Simulation summary

crystal	space group	functional	mean atomic volume [Å³/atom]
AuInGa₄Se₈	P4̄2m	PET-OMAD-S (machine-learned potential)	24.6